{"formula": "triclinic C32H30O8S2", "sg": "P-1, no. 2", "case": "P = 1 GPa", "xc": "HSE06+D3(BJ)", "remark": "doubtful: the cell isn't fully relaxed", "calculated band-gap energy [eV]": 1.24}
{"formula": "monoclinic C7Cl5N", "sg": "Pc, no. 7", "xc": "HSEsol", "calculated band-gap energy [eV]": 3.99}
{"formula": "trigonal Ga7AlTeSe7", "sg": "P3m1, no. 156", "case": "uniaxial strain ε = +1% along [1-100]", "xc": "BEEF-vdW", "calculated band-gap energy [eV]": 0.63}
{"formula": "monoclinic IrCo2NiGe4", "sg": "Pm, no. 6", "xc": "DFT-LDA", "calculated band-gap energy [eV]": 0.00}